First-principles data

* ordered Mg<sub>0.25</sub>Cd<sub>0.25</sub>Zn<sub>0.5</sub>O (P3m1, No. 156), Ni substituting for Zn (Ni<sub>Zn</sub>) (site 1 of 2), 1 in 8: DFT (PBEsol) total magnetic moment per cell 2.063 Bohr magnetons, largest atomic spin magnetic moment 1.548 Bohr magnetons